Calculations on Co3Cu (Imm2) with r2SCAN-L yield a computed Eg of 0.00 eV.

Calculations on CsScTe2 (R-3m) with r2SCAN+D3(BJ) yield a hole effective mass (harmonic mean over directions) of 0.319 mₑ.

With PBEsol+DMFT, we obtain for MnFeIr4Co2 (Pmmm) (2 + 2 superlattice) (remark: not the ground state) a largest long-lived d-shell local moment in the paramagnetic state of 2.031 μB and a largest instantaneous d-shell magnetic moment of 2.741 μB.

Calculations on Li2LaYCu4P4 (P-3m1) (1 + 1 superlattice) with HSEsol yield an average DOS within approximately ±0.4 eV of the Fermi level of 0.048 states/eV per atom.

Calculations on ScRh2NiB (P4/mmm) with MS2 (remark: doubtful: the average over energy may be far from the value at the Fermi level itself, and can even change the other way) yield an average DOS within approximately ±0.4 eV of the Fermi level of 0.182 states/eV per atom.

With MACE-MPA-0 (machine-learned potential), we obtain for Ni2In-type Zr2Al a mean atomic volume of 20.4 Å3/atom.

With r2SCAN-L, we obtain for Hf6PtPd (Pm-3) an average DOS within approximately ±0.4 eV of the Fermi level of 1.070 states/eV per atom.

Calculations on MoCoRhAl3 (P4/mmm) (1 + 1 superlattice) with SevenNet-l3i5 (machine-learned potential) (remark: doubtful: it relaxed to a cell whose proportions differ from the given one's by over 8%) yield a C44 of 93.77 GPa, a polycrystalline Poisson's ratio ν (Hill average) of 0.371, a longitudinal sound velocity vl (polycrystalline) of 6.107 km/s, a speed of sound (shear waves, polycrystal) of 2.766 km/s and a θD from elastic constants of 389.2 K.

Calculations on CrHfN2 (I4_1/amd) with PBEsol+DMFT yield a largest long-lived d-shell local moment in the paramagnetic state of 2.530 μB and a largest instantaneous d-shell magnetic moment of 2.909 μB.

With hybrid DFT (HSE06), we obtain for BaPt2CuAgAu (Cccm) (1 + 1 superlattice) an E_form of -0.39 eV per atom.

Calculations on PtPdFe3 (I4mm) with DFT (PBEsol) yield an average DOS within approximately ±0.4 eV of the Fermi level of 0.954 states/eV per atom, a spin polarization around the Fermi energy of -13.25 % and a highest spin moment of any atom of 2.828 μB.

Calculations on MgCdTe2 (P4/mmm) (1 + 1 superlattice) with DFT (PBEsol) yield a reflectivity R(λ = 589 nm) of 39.66 %, a 589 nm refractive index of 4.297, a 589 nm extinction coefficient of 0.656 and a 193 nm refractive index of 1.261.

Calculations on FeNi2 (P-3m1) with MGGAC yield an average DOS within approximately ±0.4 eV of the Fermi level of 0.784 states/eV per atom, a spin polarization around the Fermi energy of -66.13 % and a highest spin moment of any atom of 2.886 μB.

Calculations on Ba2CrWNi2As4 (C222) (2 + 2 superlattice) with DFT (r2SCAN) (remark: doubtful: it includes the strain energy of another functional's geometry) yield an E_form of -0.67 eV per atom.

With DFT (r2SCAN), we obtain for La2Au2AlInGa4 (Pmm2) (2 + 2 superlattice) an average DOS within approximately ±0.4 eV of the Fermi level of 0.278 states/eV per atom.

With DFT (PBEsol), we obtain for LaPt4 (I4/mmm) a mean atomic volume of 18.6 Å3/atom.

With hybrid DFT (HSE06), we obtain for InSe (Pnnm) (remark: doubtful: it includes the strain energy of another functional's geometry) an E_form of -0.59 eV per atom. Measurements on InSe (rhombohedral, R3m) find a formation enthalpy of -118 kJ/mol, or -0.6115 eV/atom (298 K).

With rSCAN, we obtain for Ti6AlSn (P-3m1) (2 + 2 superlattice) (remark: doubtful: it includes the strain energy of another functional's geometry) an E_form of -0.31 eV per atom.

Calculations on MnAsTe2 (R-3m) (1 + 1 superlattice) with DFT (PBEsol) yield a mean atomic volume of 23.7 Å3/atom.

With DFT (r2SCAN), we obtain for HfZrCSi (Pm) a mean atomic volume of 15.5 Å3/atom.

Calculations on ZnRuPt3 (P2/m) (1 + 1 superlattice) with DFT (r2SCAN) yield a theoretical density of 16.95 g/cm^3, a nearest-neighbor distance averaged over all atoms of 2.581 Å, a lattice constant a of 4.774 Å, a length of lattice vector b of 2.776 Å, a c of 11.24 Å and a conventional unit-cell parameter β of 98.72 deg.

With hybrid DFT (HSE06), we obtain for CsScO2 (R-3m) a hole effective mass (harmonic mean over directions) of 1.030 mₑ.

Calculations on GeSe2 (I-42d) with DFT (r2SCAN) yield a computed Eg of 1.97 eV. Experiment gives GeSe2 (amorphous) an optical gap of 2.2 eV (optical absorption).

Calculations on Ti4CN (Pmma) (2 + 2 superlattice) with BEEF-vdW yield an average DOS within approximately ±0.4 eV of the Fermi level of 0.646 states/eV per atom.